formula	space group	case	method	formation energy from the elements [eV atom⁻¹]	measured
Ti8CN2	C2/m, #12	-	r²SCAN	-0.97	-
Mn7Ti5	P-3m1, #164	-	r²SCAN	-0.10	-
bixbyite In2O3	-	-	r²SCAN	-1.85	formation enthalpy = -925.79 kJ/mol (cubic, 298.15 K)
Sc2Y2O	P4/mmm, #123	-	r²SCAN+rVV10	-1.24	-
post-perovskite RhCaO3	-	-	r²SCAN	-1.93	-
LuWO4	P2/c	-	r²SCAN	-2.92	-
Ca2Hf7O16	R-3	-	r²SCAN	-3.74	-
GaIn2As3	I-4m2, #119	-	r²SCAN+rVV10	-0.37	-
W2CoLi2O8	P-1, #2	-	r²SCAN+U	-2.19	-
Ga24In7SiN32	P-43m, #215	-	r²SCANh	-0.50	-
PtYP	P-6m2, #187	-	r²SCAN	-1.52	-
ThCu2Na2Se4	C2/m, #12	-	r²SCAN	-1.22	-
D019 SnV3	-	no spin	r²SCAN	-0.06	SnV3 (cubic, Pm-3n): formation enthalpy = -66.9 kJ/mol (298 K)
AlTi53C27N27	P1, #1	-	r²SCAN	-1.48	-
CuYSb2	P4/nmm, #129	-	r²SCAN+rVV10	-0.72	-
BeP2	I41/amd, #141	-	r²SCAN	-0.33	-